Simulation summary

[PBE] CdNiTi4 (No. 123): crystallographic density Dx = 6.03 g/cm3, energy relative to the most stable decomposition products = 9 meV per atom, E_coh = 4.62 eV/atom, density of states at the Fermi energy = 1.02 per eV per atom
[r²SCAN+rVV10] Pb3PO2F7 (No. 6): theoretical bandgap energy = 4.94 eV